Within r2SCAN meta-GGA, Ba2TaO5 (space group Pnma, No. 62) is found to have a formation energy of -2.98 eV atom⁻¹.

Within r2SCAN meta-GGA, MgMnGe (space group P4/nmm, No. 129) is found to have a formation energy of -0.30 eV atom⁻¹.

ZnGaAlO4 (space group Imma, No. 74) was studied in r2SCAN meta-GGA, where its formation energy equals -2.44 eV atom⁻¹.

Within HSE06 hybrid DFT, Mg2Ge2SbP3 (space group C2, No. 5) is found to have a formation energy of -0.29 eV atom⁻¹.

Within r²SCANh, ZnNiSi2O6 (space group C2/c) is found to have a formation energy of -2.47 eV atom⁻¹.

CaLaNi2Si2 (space group P-3m1, No. 164) was studied in r2SCAN meta-GGA, where its formation energy equals -0.61 eV atom⁻¹.

Experiment gives Ti2O3 (R-3c) a formation enthalpy of -1520 kJ/mol (α, 298 K). Within r2SCAN meta-GGA, corundum-type Ti2O3 (space group R-3c) is found to have a formation energy of -3.18 eV atom⁻¹.

Within DFT-LDA, Ni2Si3 (space group P6_3/mmc, No. 194) is found to have a formation energy of -0.51 eV atom⁻¹.

Y2FeCrO6 (space group P2_1/c, No. 14) was studied in r2SCAN meta-GGA, where its formation energy equals -3.01 eV atom⁻¹.

Tc5Co (space group Cmmm) was studied in r2SCAN meta-GGA, where its formation energy equals 0.09 eV atom⁻¹.

Cu2CoF9 (space group P-3m1, No. 164) was studied in r2SCAN meta-GGA, where its formation energy equals -1.80 eV atom⁻¹.

LaPt2Si2 (space group P4/nmm, No. 129) was studied in r2SCAN meta-GGA, where its formation energy equals -1.19 eV atom⁻¹.

Within r²SCAN+U, Ca15Cu16CrO32 (space group C2/m) is found to have a formation energy of -2.00 eV atom⁻¹.

Bi3SbTe6 (space group R3m, No. 160) was studied in r2SCAN meta-GGA, where its formation energy equals -0.23 eV atom⁻¹.

Pt15IrSe16 (space group Fmmm, No. 69) was studied in r2SCAN meta-GGA, where its formation energy equals -0.34 eV atom⁻¹.

Within r2SCAN meta-GGA, Sc2Ir5BeB2 (space group P4/mbm, No. 127) is found to have a formation energy of -0.89 eV atom⁻¹.